DFT results

Calculations on Ge$_{2}$VSbS$_{5}$ [P3m1] with rev-vdW-DF2 yield an E$_{form}$ of -0.47 eV atom⁻¹. With DFT-PBE, we obtain for ordered HfGe$_{0.5}$Sn$_{0.5}$ [P3m1] a density of states within about 0.2 eV of the Fermi energy of 1.110 states/eV per atom. With PBE+U, we obtain for GeSiO4 [Cmmm] (on the lattice of SnSiO4) a m$_{e}$* of 0.19 m₀. Calculations on vacancy-ordered double perovskite Cs$_{2}$SnCl$_{6}$ (-0.75% biaxial strain in the (001) plane) with DFT-PBEsol yield a strain-induced change in total energy of 0.228 meV atom⁻¹ and a half-trace of the in-plane stress tensor (compression negative) of -0.146 GPa.